Within PBE, a film, in (001) orientation, of Fe2Co (about 12 Å thick ({110} on the underlying cubic axes)) is found to have a workfunction of 4.8 eV.